SCAN gives LaYAl$_2$O$_6$ (I$\bar{4}$2m) (remark: doubtful: it includes the strain energy of another functional's geometry) a formation energy of -3.71 eV/atom.
PET-OMAD-S (machine-learned potential) gives In3GaP2As2 (Pmm2) a formation energy of -0.22 eV/atom.
MACE-MPA-0 (machine-learned potential) gives HfZr$_2$SnO$_8$ (Amm2) a formation energy of -3.07 eV/atom.
PBEsol gives NbMoN$_2$ (P$\bar{6}$m2) a formation energy of -0.93 eV/atom.
PBEsol gives Al$_2$NbSbO$_8$ (Cm) a formation energy of -2.46 eV/atom.
PET-OMAD-S (machine-learned potential) predicts that a freestanding sheet of ordered TiS$_{0.5}$Se$_{1.5}$ has a formation energy of -1.18 eV/atom.
PBEsol predicts that HAsTe3 (R-3) has a formation energy of 0.23 eV/atom.
PBE gives Sc$_4$Te$_3$ (R$\bar{3}$m) a formation energy of -0.91 eV/atom.
MACE-MPA-0 (machine-learned potential) predicts that SrRuO$_3$ (Imma) has a formation energy of -1.92 eV/atom.
PET-OMat-S (machine-learned potential) gives ordered In$_{0.25}$Ga$_{0.5}$Al$_{0.25}$P (Pm) a formation energy of -0.41 eV/atom.
WC predicts that SiO$_2$ (Pna2$_1$) has a formation energy of -2.78 eV/atom. When SiO2 (phase not stated) is measured, the formation enthalpy is -910.9 kJ/mol (298.15 K, solid).
WC gives Mn$_2$Ag$_4$GaPb (R$\bar{3}$m) (remark: doubtful: it includes the strain energy of another functional's geometry) a formation energy of 0.22 eV/atom.
PET-OMat-S (machine-learned potential) predicts that ordered Sn$_{0.375}$Si$_{0.125}$Ge$_{0.5}$ (P3m1) has a formation energy of 0.07 eV/atom.
LDA predicts that LaSbO3 (P21/m) (remark: doubtful: it includes the strain energy of another functional's geometry) has a formation energy of -2.64 eV/atom.
MACE-MPA-0 (machine-learned potential) gives Ge$_2$BiSbTe$_5$ (R3m) (remark: doubtful: it includes the strain energy of another functional's geometry) a formation energy of -0.16 eV/atom.
PBEsol predicts that NbW$_2$PdSi$_5$ (Cm) has a formation energy of -0.35 eV/atom.
PBE+U predicts that Sm4NiCo2O10 (I4/mmm) has a formation energy of -2.68 eV/atom.
PW91 gives Pb$_2$ScTaO$_6$ (P4/mmm) (remark: doubtful: it includes the strain energy of another functional's geometry) a formation energy of -2.45 eV/atom.
vdW-DF-cx predicts that InSe (P63/mmc) has a formation energy of -0.47 eV/atom. In experiments on InSe (phase not stated), the formation enthalpy is -28 kcal/mol (298 K).
rSCAN gives TiMoCu$_6$ (Pmm2) (remark: doubtful: it includes the strain energy of another functional's geometry) a formation energy of 0.10 eV/atom.
MACE-MPA-0 (machine-learned potential) gives Mn2CoAuGe2 (P-6m2) (remark: not the ground state) a formation energy of 0.00 eV/atom.
PET-OMat-S (machine-learned potential) gives CoAg (Cmmm) a formation energy of 0.47 eV/atom.
LDA gives CuSnO2 (P4/nmm) (remark: doubtful: it includes the strain energy of another functional's geometry) a formation energy of -1.10 eV/atom.
r2SCAN gives Ga$_2$AlSbAs$_2$ (P3m1) a formation energy of -0.37 eV/atom.